DFT results

Q: What does DFT (r2SCAN) give for Li8Pb3 in R-3m (remark: metallic, and in good metals electrons carry most of the heat)?
A: The Wiedemann–Franz estimate of κe at T = 300 K is 33 W/mK, the B/G ratio is 1.24, the longitudinal sound velocity is 3.24 km/s, the shear sound velocity is 2.02 km/s, the Debye-averaged speed of sound is 2.22 km/s, the Debye temperature is 248 K and the glass limit of κ_lat is 0.57 W/mK.